First-principles data

crystal & symmetry & theory & calculated lowest direct band-gap energy E_dir [eV] \\
\hline
ordered InSe0.5S0.5 & P3m1, trigonal & HSE06@PBE & 1.158 \\